DFT results

* Cr impurity at the coincidence-matched Cu(111)/Ta(110) (bcc) heterointerface, one solute atom per 0.78 nm², matched at 14:10 surface cells, rotated by 10.2°, Ta strained by 3.1% and -2.7%: r2SCAN (remark: not checked against measurements; an idealized interface, with no sites tried inside the Ta; the conductor would break within itself first) solute segregation energy from a bulk Cu substitutional site to the Ta fracture surface (negative = favourable) -0.13 eV
* reaction Mo(N(CH3)2)3(NH3)* → Mo(HN(CH3)2)(N(CH3)2)2(NH2)* on Mo/N-terminated β-Mo2N(001): RPBE//rev-vdW-DF2 (remark: only an estimate, as no saddle converged; further bonds break past the saddle) reaction barrier measured from the adsorbed reactant 1.15 eV